DFT results

At the r2SCAN+rVV10 level, the etch step (*Si)2(*SiH)SiH + H(g) → (*Si)2SiH2 + *SiH (H• breaking the Si-Si dimer bond; doped with P; P in place of a subsurface Si, two bonds from the site) on H-Si(100) surface (2×1, 1 H on each dimer atom) (1.18 nm² surface cell) (remark: for very heavy doping, and the dopant's effect is uncertain by about 0.1 eV) shows a new Si-H bond length in the product of 1.51 Å.